Calculated properties

Within optB88-vdW//rev-vdW-DF2, Cl loss from adsorbed MoNCl4 to give MoNCl3* and Cl* on β-Mo2N(001) with Mo/N termination (remark: the same calculation in rev-vdW-DF2 missed its lab check) is found to have an ETS − EIS, with the adsorbed reactant as initial state of 0.68 eV.
MgNiGe (No. 62) was studied in r2SCAN + SOC (remark: not checked against measurements), where its ρ₀λ product along a (constant mean free path approximation) equals 21.6 ×10⁻¹⁶ Ω m², its ρλ along the b axis at constant λ equals 9.93 ×10⁻¹⁶ Ω m², its ρ₀λ product along c (constant mean free path approximation) equals 15.2 ×10⁻¹⁶ Ω m² and its ρλ averaged over directions at constant λ equals 14.1 ×10⁻¹⁶ Ω m².
A Ga atom (neighbours O at 1.86, 1.87, 1.92, 1.92 and 2.23 Å; nearest metal Ga at 2.99 Å; 4.56 Å from the defect) at an O vacancy (charge +1; the missing O was bonded to 3 Ga; nearest metals Ga at 1.9 Å, Ga at 2.2 Å, Ga at 2.3 Å, Ga at 3.3 Å and Ga at 3.4 Å) in amorphous Ga2O3 was studied in HSE06 on r2SCAN geometries (remark: not checked against measurements; a learned potential made the glass; this method's Ga and In couplings were 30 to 70% too small in two measured radicals; the isotropic part lacks core polarization; this form is never the stable one in HSE06), where its Fermi contact term of the ⁶⁹Ga nucleus equals 20.6 MHz, its ⁶⁹Ga hyperfine tensor eigenvalue closest to zero equals 19.7 MHz, its intermediate-magnitude principal value of the ⁶⁹Ga hyperfine tensor equals 20.3 MHz and its largest-magnitude ⁶⁹Ga A-tensor principal component equals 21.8 MHz.
The reaction Y-O + H2O → Y-OH + H-O of one molecule with one Y-O bond in amorphous-phase Y2Si2O7 (at one 2.26 Å bond picked for a low product, with the attacked Y bonded to 8 O, and the leaving O to 1 Si and 2 Y at angles of 98° and 141° to the bond) was studied in r2SCAN+rVV10 (remark: this method missed its lab check on reaction energies; a learned potential made the glass; other bonds change too; the search is unsure in glasses with a metal; the attacked bond doesn't fully break), where its ΔGr (T = 25 °C, pi = 1 bar for every gas) equals -1.17 eV, its ΔGr (T = 400 °C, pi = 1 bar for every gas) equals -0.53 eV and its ΔGr (T = 900 °C, pi = 1 bar for every gas) equals 0.28 eV.